Calculated properties

formula, space group, system, theory, remark, result
BiSb (bismuth antimonide), R3m, "(112̄0) biaxial strain, ε = +1.5%", GGA-PBEsol, -, ΔE vs. the undeformed cell 3.239 meV/atom; mean in-plane stress (negative in compression) 1.070 GPa
L21 VFe₂Al, -, "(110) biaxial strain, ε = -2%", GGA-PBE, -, ΔE vs. the undeformed cell 14.38 meV/atom; mean in-plane stress (negative in compression) -10.06 GPa
WMoO₆, Cmcm, "(001) biaxial strain, ε = -4.5%", SevenNet-l3i5 (machine-learned potential), -, ΔE vs. the undeformed cell 76.08 meV/atom; mean in-plane stress (negative in compression) -21.03 GPa
hexagonal diamond Si, P63/mmc, -0.5% uniaxial strain along [1-100], DFT-LDA, -, ΔE vs. the undeformed cell 0.270 meV/atom; uniaxial normal stress (compression negative) -0.884 GPa
GaSb (gallium(III) antimonide), I4̄m2, "uniaxially strained by -2.25% along [110], zero transverse strain", DFT-LDA, doubtful, ΔE vs. the undeformed cell 5.545 meV/atom
MnFeNi₂P₂, Pmn2₁, "uniaxially strained by +2% along [100], zero transverse strain", PET-OMat-S (machine-learned potential), -, ΔE vs. the undeformed cell 3.638 meV/atom; uniaxial normal stress (compression negative) 5.083 GPa
wurtzite CdTe, P63mc, +1.6% biaxial strain in the (0001) plane, GGA-PBEsol, -, ΔE vs. the undeformed cell 3.688 meV/atom; mean in-plane stress (negative in compression) 1.151 GPa
Ta₈C₅, R3̄m, -1.5% [0001] uniaxial strain, MACE-MPA-0 (machine-learned potential), -, ΔE vs. the undeformed cell 3.012 meV/atom; uniaxial normal stress (compression negative) -4.964 GPa